Calculated properties

HSE06 predicts that Cd on Ga's site next to a vacancy of N in wurtzite GaN (P63mc) (charge +1, spin 1/2, about Cs symmetry, nucleus: Ga with 4 N at 1.93 to 1.99 Å, 6.23 Å from the atom with the most spin, mean of 2 alike) (remark: this charge is never the stable one) has a quadrupole coupling eQVzz/h of ⁶⁹Ga of 12.7 MHz, a field-gradient asymmetry η of 0.47, a net spin on the atom (in its Voronoi cell) of 0.003 electrons, a net s spin on the atom (in its PAW sphere) of 0.001 electrons, a net p spin on the atom (in its PAW sphere) of 0.002 electrons and a net d spin on the atom (in its PAW sphere) of 0.001 electrons.